According to r²SCAN+U, CsPbNpCl6 (space group Imma) has a mean net atomic charge of Cs from Bader analysis of 0.94 e, a mean net atomic charge of Pb from Bader analysis of 1.36 e, a mean net atomic charge of Np from Bader analysis of 2.12 e and a mean net atomic charge of Cl from Bader analysis of -0.74 e.